First-principles data

## (001) γ-manganese(IV) oxide surface in #12, d_slab = 6.0 Å
r²SCAN results
remark: not the ground state
net magnetic moment: 1.0 μB/atom

## Pt2CuAl in P4/mmm, Ge substituting for Cu, 1 in 8
PBEsol results
substitution energy: 0.4 eV

## ordered Zr₀.₅Ti₁.₅VC₃ in #12, Fe_{V}, substitution level 1/6
PET-OMat-S (machine-learned potential) results
substitution energy: 2.7 eV

## Hf₂Ti₂VSe₁₀, As_{Se} (next to 1 Hf and 2 Ti) in a sheet, doped with 10% arsenic
HSE06 results
density of states within about 0.4 eV of the Fermi level: 0.139 states/eV per atom
spin polarisation near the Fermi level: 8.73 %
net spin moment of the cell: 1.516 μB
largest spin moment on one atom: 1.809 μB

## TaMo₂C₂ in #12
HSE06 results
volume: 12 Å³/atom

## Ca₂GeS₄ in #4
HSE06 results
lattice constant a: 6.562 Å
lattice constant b: 6.763 Å
lattice constant c: 7.702 Å

## (110) Cs₂TaF₂Br₄ surface in #12, d_slab = 18.3 Å
WC results
work function: 3.5 eV

## Mn₂AgSnSe₄ in #121, neutral v_{Sn}, 32 atoms per supercell, pure elements as reference
r²SCAN results
remark: doubtful: it includes the strain energy of another functional's geometry
formation energy: -0.5 eV